* K2Tl2Al3F13 (No. 11): r2SCAN+rVV10 theoretical density 4.59 g/cm^3, energy relative to competing phases 21 meV atom⁻¹, E_coh 4.85 eV atom⁻¹
* MnO (Pm): r2SCAN+U net magnetic moment μ 0.0 μB/atom